First-principles data

r2SCAN meta-GGA run on monoclinic hafnia, Ba_Hf-W_Hf, charge 0, atom: O with 1 W at 1.84 Å, 1 Hf at 2.23 Å and 1 Ba at 2.59 Å, 1.8 Å from the defect finished: ground-state partial charge on oxygen from Bader analysis = -1.12 e, change in O Bader charge relative to the perfect crystal = 0.17 e
r2SCAN meta-GGA run on orthorhombic Hf0.5Zr0.5O2 between TiN(111) electrodes, O atom (bonded to 1 Zr at 2.02 Å and 3 Ti at 2.09 to 2.11 Å; 3.0 Å from the defect's centre; 1.1 Å outside the electrode's outer plane that the polarization points towards) at interstitial N (1.4 Å outside the electrode's outer plane that the polarization points towards) in a stack (remark: one small model of the interface; the stack's own moments are left out) finished: ground-state atoms-in-molecules (AIM) charge on O = -1.35 e
r²SCAN on r²SCAN+rVV10 geometries run on amorphous SiO2 with 4.1 OH per nm², surface O atom (bonded to Si, and to Sb of the adsorbate; accepting an H bond from O; 0.7 Å below the adsorbate-free surface's top heavy atom; one of 2 alike) beside the adsorbed product of the step O-H* + O-Sb(NMe2)2* → (O)2Sb(NMe2)* + HNMe2 (earlier: Sb(NMe2)3 binds at O-H and loses NMe2 as HNMe2), coverage 0.69 per nm² (remark: one small patch, and a learned potential made the glass; the surface is metastable, as it has a lower form; the product may have lower forms; less sure, as electrons probably drifted into a level that the hole pulls down) finished: atoms-in-molecules (AIM) charge on O with the core vacancy present and its charge counted = -0.86 e
r²SCAN on r²SCAN+rVV10 geometries run on clean hexagonal La2O3(0001), surface O atom (bonded to 4 La; 1.1 Å below the adsorbate-free surface's top heavy atom) beside reacted H2S (split into SH (on La) and H (on O)), coverage 0.83 per nm² (remark: other products may be lower) finished: initial-state Bader charge of O (no core hole) = -1.34 e
r2SCAN meta-GGA run on rhombohedral perovskite LAO, Hf_Al-Mg_Al, charge 0 finished: O Bader charge (one atom, 0.4 Å from the defect center) = -1.39 e, average net Bader charge of 4 oxygen atoms at a distance of 2.6 Å from the defect centre = -1.48 e, average net Bader charge of 2 oxygen atoms at a distance of 2.9 Å from the defect centre = -1.51 e, average net Bader charge of 2 oxygen atoms at a distance of 3.0 Å from the defect centre = -1.46 e, net Bader charge of one oxygen atom located 3.9 Å from the center of the defect, for the lower-valued of 2 kinds of site there = -1.51 e, Bader charge of one O atom 3.9 Å from the defect center (higher value of the 2 types at that distance) = -1.45 e
r²SCAN on r²SCAN+rVV10 geometries run on bare Cu(111), O atom (bonded to 3 Cu of the surface) of the adsorbed product of the step OH* → O* + H* (earlier: OH is adsorbed alone), coverage 1.14 per nm² (remark: the product may have lower forms) finished: initial-state Bader charge of O (no core hole) = -0.97 e, atoms-in-molecules (AIM) charge on O with the core vacancy present and its charge counted = -0.72 e, screening electrons gained by the adsorbate with the core hole (Bader count, which overstates charge transfer) = 0.76
r2SCAN meta-GGA run on β-gallium(III) oxide, Ge_Ga-H_i, charge 0, on the Ga site with 4 O at 1.84 to 1.87 Å finished: average net Bader charge of 3 oxygen atoms at a distance of 1.9 Å from the defect centre = -1.30 e, Ga Bader charge (one atom, 2.2 Å from the defect center) = 1.89 e, average net Bader charge of 2 oxygen atoms at a distance of 2.6 Å from the defect centre = -1.29 e, average net Bader charge of 2 oxygen atoms at a distance of 2.8 Å from the defect centre = -1.29 e, average net Bader charge of 2 gallium atoms at a distance of 2.9 Å from the defect centre = 2.00 e, Ga Bader charge (one atom, 3.2 Å from the defect center) = 1.99 e
r²SCAN on r²SCAN+rVV10 geometries run on hydroxylated monoclinic ZrO2(-111), with 4.5 bridging OH per nm², surface O atom (bonded to Zr, and to Zr of the adsorbate; accepting an H bond from O; 0.3 Å above the adsorbate-free surface's top heavy atom) beside the adsorbed product of the step O-Zr(C5H5)(NMe2)2* + O3 → O-Zr(C5H5)(NMe2)(NMeCH2-OOOH)* (earlier: ZrCp(NMe2)3 binds at O-H and loses NMe2 as HNMe2), coverage 0.75 per nm² (remark: the product may have lower forms) finished: initial-state Bader charge of O (no core hole) = -1.22 e, atoms-in-molecules (AIM) charge on O with the core vacancy present and its charge counted = -0.77 e
r²SCAN on r²SCAN+rVV10 geometries run on fluorinated bixbyite Y2O3(111), with 3.1 bridging F per nm², O atom (in ClMoO2; bonded to Mo, and to Y of the surface) of reacted MoO2Cl2 (split into ClMoO2 (on O and Y) and Cl (on Y)), coverage 0.52 per nm² (remark: other products may be lower; less sure, as electrons probably drifted into a level that the hole pulls down) finished: atoms-in-molecules (AIM) charge on O with the core vacancy present and its charge counted = -0.58 e, screening electrons gained by the adsorbate with the core hole (Bader count, which overstates charge transfer) = 0.35
r²SCAN on r²SCAN+rVV10 geometries run on (0001)-oriented AlN with three-quarters of a monolayer of fluorine atoms, referenced to the topmost aluminum layer, O atom (bonded to C) of intact adsorbed CO, coverage 1.00 per nm² (remark: the slab has an unscreened polarization field; a bond of the surface opens; less sure, as electrons probably drifted into a level that the hole pulls down) finished: atoms-in-molecules (AIM) charge on O with the core vacancy present and its charge counted = -0.58 e, screening electrons gained by the adsorbate with the core hole (Bader count, which overstates charge transfer) = 0.43
r²SCAN on r²SCAN+rVV10 geometries run on pristine Al(111), O atom (bonded to H and C, and to Al of the surface) of intact adsorbed HCOOH, coverage 0.91 per nm² finished: initial-state Bader charge of O (no core hole) = -1.28 e, atoms-in-molecules (AIM) charge on O with the core vacancy present and its charge counted = -0.85 e, screening electrons gained by the adsorbate with the core hole (Bader count, which overstates charge transfer) = 0.45
r²SCAN on r²SCAN+rVV10 geometries run on p(2×2) asymmetric-dimer phase of clean Si0.5Ge0.5(100), O atom (bonded to C, and to Si of the surface) of intact adsorbed HCOOH, coverage 0.82 per nm² (remark: one random arrangement of the alloy; less sure, as electrons probably drifted into a level that the hole pulls down) finished: atoms-in-molecules (AIM) charge on O with the core vacancy present and its charge counted = -0.81 e, screening electrons gained by the adsorbate with the core hole (Bader count, which overstates charge transfer) = 0.44